First-principles data

According to r²SCAN, substitutional As on the S site in GaCuMg$_2$S$_4$ (space group #121) (1 out of 16) has a total spin moment per cell of 1 Bohr magnetons and a largest local spin magnetic moment μ$_{spin}$ of 0.238 Bohr magnetons.